| compound | space group | system | theory | remark | E_form [eV/atom] |
|---|---|---|---|---|---|
| In2Al6As6BiSb | Cm | - | PET-MAD-S 1.6 (machine-learned potential) | - | -0.4 |
| YFe2BSi | I4mm | - | PET-OMat-S (machine-learned potential) | - | -0.5 |
| V8Ga4B3C | R3m | - | DFT (LDA) | doubtful: it includes the strain energy of another functional's geometry | -0.4 |
| ordered TiBr0.5Cl1.5I | Pm | - | N12 | doubtful: it includes the strain energy of another functional's geometry | -1.2 |
| Bi2PbSnO6 (bismuth lead tin oxide) | R3 | - | MACE-MPA-0 (machine-learned potential) | - | -1.4 |
| Y2Pt6Si (yttrium platinum silicide) | R-3m | - | DFT-PBEsol | - | -1.1 |
| ordered SnS0.5Se1.5 | P-1 | - | PET-OMat-S+D3(BJ) (machine-learned potential) | - | -0.4 |
| ordered In0.8Ga0.2As0.6Sb0.4 | Cm | - | DFT-HSE06 | doubtful: it includes the strain energy of another functional's geometry | -0.3 |
| Mn2VGeN | I4/mcm | - | PET-OMat-S (machine-learned potential) | - | -0.5 |
| BaCuAuP4 | Fdd2 | - | DFT (LDA) | doubtful: it includes the strain energy of another functional's geometry | -0.3 |
| Co3IrAl4 intermetallic | Pmmm | - | DFT (LDA) | doubtful: it includes the strain energy of another functional's geometry | -0.7 |
| ZnTiF6 | R-3 | - | DFT-HSE06 | doubtful: it includes the strain energy of another functional's geometry | -3.2 |
| PdPtSi4 (palladium platinum silicide) | Fdd2 | - | DFT-r2SCAN | - | -0.3 |
| ordered Mo0.5W0.5Rh3Al2 | I4/mmm | - | r2SCAN+SOC | - | -0.8 |
| Ba3Mg3CuAu2 intermetallic | P-62m | - | AM05 | doubtful: it includes the strain energy of another functional's geometry | -0.3 |
| AgNi3In intermetallic | C2/m | - | SevenNet-0 (machine-learned potential) | - | 0.0 |
| Mg2HgSe3 (magnesium mercury selenide) | Cc | - | DFT-HSE06 | - | -1.0 |
| CrRh intermetallic | Cmmm | - | DFT-HSE06 | doubtful: it includes the strain energy of another functional's geometry | 0.5 |
| TaNb2Ge2 | P4/mbm | - | DFT-HSE06 | doubtful: it includes the strain energy of another functional's geometry | -0.5 |
| Cd5ZnS2Se4 | P31m | - | r2SCAN-L | doubtful: it includes the strain energy of another functional's geometry | -0.7 |
| HgZn4Se2Te3 | R3m | - | DFT-PBEsol | - | -0.4 |
| Fe13Co3 intermetallic | P4/mmm | - | DFT-r2SCAN | - | -0.1 |
| ordered W0.6Mo0.4S1.4Se0.6 | Cm | nanosheet, 1-layer-thick film | r2SCAN+D3(BJ) | - | -0.8 |
| Pt2Ni3Sn4 | P3m1 | - | DFT-r2SCAN | - | -0.4 |
| Zr3SiN | Cmcm | - | DFT-r2SCAN | - | -1.3 |
| Y6As5Bi | C2/m | - | DFT-r2SCAN | - | -1.7 |
| Al6N5As | P31m | - | MACE-MPA-0 (machine-learned potential) | - | -1.1 |
| CsK2InBr4 (cesium potassium indium bromide) | I4/mmm | - | DFT-r2SCAN | - | -1.7 |
| Mg4Cd4S4TeSe3 | I4/mmm | - | DFT-r2SCAN | - | -1.0 |
| RbIn4I5 (rubidium indium iodide) | I4/m | - | DFT (LDA) | - | -0.9 |
| LiYI4 (lithium yttrium iodide) | P2/m | nanosheet, 1-layer-thick film | DFT-r2SCAN | doubtful: it includes the strain energy of another functional's geometry | -1.7 |
| RuCo2NiPtAl5 | Amm2 | - | SOGGA | doubtful: it includes the strain energy of another functional's geometry | -0.7 |